DFT results

Hf (hafnium) (P63/mmc), Na impurity | RPBE on r²SCAN geometries (remark: the same calculation in r2SCAN missed its lab check on differences between solutes) | equilibrium activation energy of diffusion by vacancies, from its most stable site 3.08 eV
monoclinic hafnium oxide (P21/c), Lu_Hf-Ta_Hf complex, ground-state structure at each charge state q | DD-r²SCAN (remark: not checked against measurements) | transition level above valence band (+1/0) 0.78 eV | pressure coefficient of the transition level's height above the valence band (+1/0) 1 meV/GPa | pressure coefficient of the transition level's depth below the conduction band (+1/0) 7 meV/GPa
reaction Zr(CH3CH(CH2)CH3)Cp2Cl* + H* → ZrCp2Cl* + CH3CH(CH3)CH3* on Al-terminated D023-ZrAl3(110) | RPBE//rev-vdW-DF2 (remark: this method puts whole depositions too far uphill) | reaction energy (each species adsorbed separately) -1.00 eV
Al7BN8 (Cm), Co_i center, atomically ordered alloy, each species in equilibrium with its pure elemental phase | HSE06 (remark: a lower state may be missing; a hybrid suits this metal reservoir poorly; not checked against measurements) | formation energy with Fermi level in mid gap 2.32 eV | most stable charge with Fermi level in mid gap 1 e | formation energy with Fermi level at valence band top (charge +3) -1.27 eV | formation energy with Fermi level at valence band top (charge +2) -1.01 eV | formation energy with Fermi level at valence band top (charge +1) -0.20 eV | formation energy with Fermi level at valence band top (charge 0) 2.49 eV